Calculated properties

compound	space group	case	functional	result
Mg2CuInSe4	Cm	-	HSEsol	theoretical largest gap near EF 0.984 eV; theoretical gap between the highest occupied and lowest unoccupied levels 0.984 eV
MoMnNi14	P4/mmm	Co on the Ni site (site 1 of 5), 1/28 substitution	BEEF-vdW	electronic density of states near the Fermi level (within about 0.4 eV) 1.343 states/eV per atom; DOS spin polarization near EF -34.31 %; M_tot per cell 18.6 Bohr magnetons; highest spin moment of any atom 3.353 Bohr magnetons